Simulation summary

* β-Si3N4(0001) with 6.0 NH2 and 6.0 NH per nm², reaction N-H* + SiHMe3 → N-SiMe3* + H2 (first ligand exchange), 1.50 nm² cell: transition-state theory on HSE06-D3(BJ)//r2SCAN+rVV10 with a ωB97M-V cluster correction (remark: r2SCAN+rVV10 missed its lab check on barriers) log10 of the rate constant of crossing the barrier in s⁻¹ (from the adsorbed state, 300 °C) -3.8, log10 of the rate constant of crossing the barrier in s⁻¹ (from the adsorbed state, 400 °C) -1.6
* SiO2(101) (α-cristobalite, 4.9 single silanols/nm²), reaction O-H* + SnI4 → O-SnI3* + HI (first ligand exchange), A_cell = 1.63 nm²: transition-state theory on rev-vdW-DF2//r2SCAN+rVV10 (remark: r2SCAN+rVV10 missed its lab check on barriers) log10 of the rate constant of crossing the barrier in s⁻¹ (from the adsorbed state, 300 °C) 2.4, log10 of the rate constant of crossing the barrier in s⁻¹ (from the adsorbed state, 400 °C) 3.7
* chlorine-passivated Si0.5Ge0.5(100)-2×1 surface with a single Cl bonded to every dimer atom, etch step (*Si)GeCl3 + *Si-Cl → *Si-*Si + GeCl4(g), where the two that stay were already bonded before the step (GeCl4 leaving, with a neighbour's Cl; once the site has reacted with 2 HCl), reacting Ge initially has nearest neighbors Cl at 2.15, 2.15 and 2.15 Å and Si at 2.43 Å and loses its bond to the one at 2.43 Å, 1.22 nm² cell: transition-state theory on RPBE//r2SCAN+rVV10 (remark: r2SCAN+rVV10 missed its lab check on barriers; includes the strain of a crowded layer; one random arrangement of the alloy) log10 of the rate constant of crossing the barrier in s⁻¹ (25 °C) 1.2, log10 of the rate constant of crossing the barrier in s⁻¹ (250 °C) 6.7, log10 of the rate constant of crossing the barrier in s⁻¹ (600 °C) 9.7
* hydroxylated α-Al2O3 (0001) with a bridging OH density of 15.3 nm⁻², reaction O-H* + O-Zn(OH)* → (O)2Zn* + H2O (condensation; following O-H* + ZnMe2 → O-ZnMe* + CH4 and then O-ZnMe* + H2O → O-Zn(OH)* + CH4; the grafted Zn is bonded to one O and two OH of the surface), A_cell = 1.37 nm²: transition-state theory on HSE06-D3(BJ)//r2SCAN+rVV10 (remark: not checked against measurements; the products lie above the transition state) log10 of the rate constant of crossing the barrier in s⁻¹ (100 °C) -2.2, log10 of the rate constant of crossing the barrier in s⁻¹ (200 °C) 0.7, log10 of the rate constant of crossing the barrier in s⁻¹ (300 °C) 2.6, log10 of the rate constant of crossing the barrier in s⁻¹ (400 °C) 3.9
* otherwise H-passivated Ge(001)-2×1 surface, reaction SiCl3* + H* → SiCl2* + HCl(g) (elimination from an adsorbed fragment; the group's Cl leaves with the other site's H, and its Si atom bonds to that site) at the two atoms of one dimer (Ge-SiCl3 and Ge-H), in-plane supercell area 2.56 nm²: transition-state theory on ωB97M-V//r2SCAN+rVV10 with a CCSD(T) cluster correction (remark: not checked against measurements) log10 of the rate constant of crossing the barrier in s⁻¹ (300 °C) -13.1, log10 of the rate constant of crossing the barrier in s⁻¹ (400 °C) -9.0, log10 of the rate constant of crossing the barrier in s⁻¹ (500 °C) -6.0
* hydrogen-covered InN(000-1), reaction H* + H* → H2(g) (recombinative desorption) at two neighbouring top atoms (N-H and N-H), H coverage of 3/4 monolayer, surface supercell of 1.30 nm²: transition-state theory on HSE06-D3(BJ)//r2SCAN+rVV10 (remark: r2SCAN+rVV10 missed its lab check on barriers; a spin crossing wasn't calculated) log10 of the rate constant of crossing the barrier in s⁻¹ (400 °C) -21.9, log10 of the rate constant of crossing the barrier in s⁻¹ (550 °C) -15.3, log10 of the rate constant of crossing the barrier in s⁻¹ (700 °C) -10.6
* Ir(111) with 8.8 F per nm² on its terrace, etch step *IrF5 + *F → IrF6(g) (the Ir is an adatom, and takes F from the terrace), 1.02 nm² cell: transition-state theory on r2SCAN+rVV10 (remark: not checked against measurements; a lower path may exist; a structure isn't fully relaxed; its electronic state is in doubt; the path was followed in a higher electronic state; the products lie above the transition state) log10 of the rate constant of crossing the barrier in s⁻¹ (25 °C) -15.5, log10 of the rate constant of crossing the barrier in s⁻¹ (250 °C) -3.2, log10 of the rate constant of crossing the barrier in s⁻¹ (600 °C) 3.3
* 4H-SiC(0001) with a monolayer of H (one on each outermost Si atom), etch step (*C)SiH3 + *Si-H → *C-*Si + SiH4(g), where the two that stay were already bonded before the step (SiH4 leaving, with a neighbour's H; once the site has reacted with 2 H2), A_cell = 0.98 nm²: transition-state theory on RPBE//r2SCAN+rVV10 (remark: r2SCAN+rVV10 missed its lab check on barriers; on the hexagonally stacked one of this polytype's two terraces) log10 of the rate constant of crossing the barrier in s⁻¹ (25 °C) -1.9, log10 of the rate constant of crossing the barrier in s⁻¹ (250 °C) 4.8, log10 of the rate constant of crossing the barrier in s⁻¹ (600 °C) 8.3
* H-Si(110) surface with each top Si atom singly terminated, etch step (*Si)(*SiH)Si(OH)2 + H2O(g) + H2O(g) → (*Si)Si(OH)3 + *SiH2 + H2O(g) (H2O breaking the Si-Si chain bond, with a second H2O as the proton's relay; once the site has reacted with 1 H2O), A_cell = 1.25 nm²: transition-state theory on HSE06-D3(BJ)//r2SCAN+rVV10 with a ωB97M-V cluster correction (remark: r2SCAN+rVV10 missed its lab check on barriers) log10 of the rate constant of crossing the barrier in s⁻¹ (from the adsorbed state, 25 °C) -20.6, log10 of the rate constant of crossing the barrier in s⁻¹ (from the adsorbed state, 250 °C) -7.0, log10 of the rate constant of crossing the barrier in s⁻¹ (from the adsorbed state, 600 °C) 0.2